DFT results

DFT-r2SCAN predicts that a Rh substitutional on Sc in cubic O₃Sc₂ (on the 8a site with 6 O neighbours at a mean 2.12 Å) has a Bader charge of the Rh atom (defect charge -4) of -0.28 e.